Bi7O44SbTi16 (P1, triclinic)
functional: r2SCANh
volume: 12 Å³ per atom

BaCo2Nb2O8 (I41/acd, tetragonal)
functional: r2SCAN+U
volume: 14 Å³ per atom